Q: What does r²SCAN give for TaMoN2 (space group Pmm2) (ordered, space group Pmm2, 33% unlike pairs)?
A: The electronic density of states near the Fermi level (within about 0.4 eV) is 0.395 states/eV per atom and the total energy minus that of the Pmm2 configuration in which 17% of pairs are unlike is 0.024 meV/atom.

Task: estimate the GGA-PBEsol result for Cd10SSeTe8 (space group C2/m).
Answer: electronic density of states near the Fermi level (within about 0.4 eV) 0.361 states/eV per atom